{"compound": "BaCuZnF₇", "space_group": "P2₁/c, no. 14", "system": "element: Cu", "method": "r2SCAN+U+V (U and V by linear response)", "largest moment of an atom by r2SCAN+U+V [μB]": 1.23}